Cu (copper) (space group Fm-3m), zinc as a solute on the (111) face, unreconstructed Cu(557), A steps ({100} microfacets), 12.4 Å wide terraces, 1 Zn atom per 7.6 Å of step edge, with respect to Zn replacing a first-layer Cu atom in the middle of the terrace | RPBE on rescaled PBEsol geometries (remark: not checked against measurements) | site energy for substitution of a step-edge Cu atom -0.04 eV | site energy E$_{site}$ of an impurity substituting for an outermost-layer Cu atom at the bottom of the step 0.08 eV | energy of the adatom site at the step, with the extra Cu atom at its bulk chemical potential 0.08 eV | site energy as a terrace adatom (extra Cu atom referenced to the bulk) 0.49 eV